Formula & Space group & Functional & Result \\
\hline
CaSmCuO3Cl & #129 & r2SCAN+U & mean Bader charge (Ca) 1.60 e; mean Bader charge (Sm) 2.17 e; mean Bader charge (Cu) 1.08 e; mean Bader charge (O) -1.34 e; mean Bader charge (Cl) -0.82 e \\
Ba3Zr2O6 & I4/mmm & r2SCAN & mean Bader charge (Ba) 1.44 e; mean Bader charge (Zr) 2.09 e; mean Bader charge (O) -1.42 e \\
YMg8Ag4 & #139 & r2SCAN & mean Bader charge (Y) 1.41 e; mean Bader charge (Mg) 1.16 e; mean Bader charge (Ag) -2.67 e \\
LaY2Pd4Ga2 & #12 & r2SCAN & mean Bader charge (La) 1.55 e; mean Bader charge (Y) 1.66 e; mean Bader charge (Pd) -1.14 e; mean Bader charge (Ga) -0.16 e \\